Simulation summary

The (11-20) surface of WSiC2 (space group R3m) (7.7 Å film) was studied in DFT-r2SCAN, where its surface energy σ equals 2.06 J m⁻².
Within DFT-PBEsol, the (110) surface of MgScCu2 (space group Fm-3m) (6.7 Å film) is found to have a surface energy σ of 1.36 J m⁻².